Calculated properties

crystal	symmetry	system	method	compression modulus [GPa]
AsGa2Sb	P-4m2	cell parameters taken from In2AsSb	DFT-PBEsol	21
NbTe4W	P-6m2	-	rVV10	39
AsNaSe2	R-3m	-	PBE+D3(BJ)	47
Mo3N4Ti	P2/m	-	MACE-MPA-0 (machine-learned potential)	372